DFT results

At the r2SCAN meta-GGA level, Ba1 Ga6 Zn1 [#123] shows an ε″ (interband, 3 eV) of 20 and an ε″ (interband, 5 eV) of 5.0. According to r2SCAN meta-GGA, La1 Mg4 [#71] has an ε″ (interband, 0.5 eV) of 78, an ε″ (interband, 0.75 eV) of 64, an ε″ (interband, 1 eV) of 53, an ε″ (interband, 1.25 eV) of 37, an ε″ (interband, 1.5 eV) of 33 and an ε″ (interband, 2 eV) of 17. According to r2SCAN meta-GGA, Tl4PbCdO8 [R3m] has an ε″ (interband, 0.5 eV) of 21, an ε″ (interband, 0.75 eV) of 28, an ε″ (interband, 1 eV) of 13, an ε″ (interband, 1.25 eV) of 4.0, an ε″ (interband, 1.5 eV) of 1.6 and an ε″ (interband, 2 eV) of 0.75. According to r2SCAN meta-GGA, Al1 Ba2 Pt1 Zn6 [#166] has an ε″ (interband, 3 eV) of 9.5 and an ε″ (interband, 5 eV) of 4.3. At the r2SCAN meta-GGA level, Y2InGe [P21/m] shows an ε″ (interband, 0.5 eV) of 27, an ε″ (interband, 0.75 eV) of 24, an ε″ (interband, 1 eV) of 15, an ε″ (interband, 1.25 eV) of 13, an ε″ (interband, 1.5 eV) of 13 and an ε″ (interband, 2 eV) of 12. At the r2SCAN meta-GGA level, CaPd2Al [Pmmn] shows an ε″ (interband, 3 eV) of 6.4 and an ε″ (interband, 5 eV) of 4.2. According to r2SCAN meta-GGA, Au3 Ga4 Sb1 Sr2 [#115] has an ε″ (interband, 0.5 eV) of 65, an ε″ (interband, 0.75 eV) of 66, an ε″ (interband, 1 eV) of 51, an ε″ (interband, 1.25 eV) of 30, an ε″ (interband, 1.5 eV) of 22 and an ε″ (interband, 2 eV) of 17. According to r2SCAN meta-GGA, Ag1 Al3 Pt4 Y2 [#115] has an ε″ (interband, 0.5 eV) of 92, an ε″ (interband, 0.75 eV) of 63, an ε″ (interband, 1 eV) of 37, an ε″ (interband, 1.25 eV) of 26, an ε″ (interband, 1.5 eV) of 22 and an ε″ (interband, 2 eV) of 13. According to r2SCAN meta-GGA, Ni2 Y4 Zn3 [#10] has an ε″ (interband, 0.5 eV) of 79, an ε″ (interband, 0.75 eV) of 54, an ε″ (interband, 1 eV) of 31, an ε″ (interband, 1.25 eV) of 23, an ε″ (interband, 1.5 eV) of 19 and an ε″ (interband, 2 eV) of 15. According to r2SCAN meta-GGA, Pd5 Sc1 [#189] has an ε″ (interband, 3 eV) of 13 and an ε″ (interband, 5 eV) of 7.4. According to r2SCAN meta-GGA, Al3 Au6 Ca2 [#167] has an ε″ (interband, 3 eV) of 9.3 and an ε″ (interband, 5 eV) of 6.0. According to r2SCAN meta-GGA, CaIrInSn [Cmc21] has an ε″ (interband, 0.5 eV) of 45, an ε″ (interband, 0.75 eV) of 33, an ε″ (interband, 1 eV) of 20, an ε″ (interband, 1.25 eV) of 18, an ε″ (interband, 1.5 eV) of 22 and an ε″ (interband, 2 eV) of 12.